Ge2STe (Cm, no. 8), biaxial ε_∥ = +0.5%, (001) plane | DFT (PBEsol) | E(ε) − E(0) 0.254 meV/atom | direction-averaged in-plane stress σ_ip (positive for tension) 0.361 GPa
PbZrCaO5 (P-1, no. 2) | r2SCAN meta-GGA | lowest ω_opt(Γ) (< 0 if imaginary) 61.61 cm⁻¹ | average ε_∞ 4.758 | mean long-wavelength refractive index 2.181
In2ZnHf (P4/mmm, no. 123) | r2SCAN meta-GGA (remark: doubtful) | ⟨v_F⟩ 8.067 10⁵ m/s
LuBrI2 (P2_1/m, no. 11) | HSE06 hybrid DFT (remark: doubtful: it includes the strain energy of another functional's geometry) | E_form -1.73 eV atom⁻¹
PtSnZr2Te8 (P3m1, no. 156) | HSE12 | calculated band gap 0.00 eV
Zn6Se2TeS3 (P1) | DFT (PBEsol) | conduction-band effective mass 0.13 m0
TiO2-II | r2SCAN+D3(BJ)-ATM | lowest ω_opt(Γ) (< 0 if imaginary) 151.0 cm⁻¹ | average ε_∞ 6.690 | mean long-wavelength refractive index 2.586; vs experimental value: TiO2 (anatase, I41/amd): refractive index 2.5612 (at 589.3 nm); TiO2 (rutile, P42/mnm): electronic permittivity 7
SnNiPd (P4/nmm, no. 129) | HISS | mean atomic volume 15.6 A^3/atom
ZnHgCd2Se4 (Cm, no. 8) | SOGGA11 | mean atomic volume 30.0 A^3/atom
Cu5Ag (P4/mmm, no. 123), -1.5% [110] uniaxial strain | EAM (force field) | mean atomic volume 12.8 A^3/atom
SnKS3 (P-1, no. 2), biaxial ε_∥ = -4.5%, (001) plane | DFT (PBEsol) | calculated E_g^dir 1.434 eV
Ta2Ge (I4/mcm, no. 140) | mBEEF | mean atomic volume 16.3 A^3/atom